Simulation summary

Compound; Space group; Method; Remark; Formation energy from the elements [eV atom⁻¹]
ZrAg; R-3m; PBEsol; -; 0.07
Hf2ZrC3; Cmcm; SevenNet-l3i5 (machine-learned potential); -; -0.95
HfTaB2; P4/mmm; WC; -; -0.56
PtNiSi2; Pmc21; PET-OMat-S (machine-learned potential); -; -0.57
NbWS3Se; P3m1; LDA; doubtful: it includes the strain energy of another functional's geometry; -1.08
ordered MoS1.5Te0.5; P3m1; PET-OMat-S (machine-learned potential); doubtful: it includes the strain energy of another functional's geometry; -0.66
Ge2Si4C; Cm; LDA; -; 0.19
ordered Sn0.5Si0.5PbO4; Cmm2; r2SCAN+rVV10; -; -1.64
Zr3C2; R3m; PET-OMAD-S (machine-learned potential); -; -0.77
ordered In0.75Al0.25N; P3m1; PBEsol; -; -0.28
ZrPtS4; P-1; r2SCAN+SOC; doubtful: it includes the strain energy of another functional's geometry; -1.07
Pd8In3Bi; P-6m2; PBE; -; -0.39
K2TaNbO6; Pm; PBE; doubtful: it includes the strain energy of another functional's geometry; -2.59
Gd2Fe15Al2; R-3m; PBE+U; -; -0.08
CdGe2SnTe5; P3m1; optB88-vdW; -; -0.15
ScPb2TaO6; Pmm2; PBEsol; -; -2.43